Simulation summary

According to HSE06@PBE, Cd2Zn6S6TeSe (Pm, monoclinic) (+3% biaxial strain in the (100) plane, other dimensions held) has a theoretical minimum direct band gap of 1.377 eV.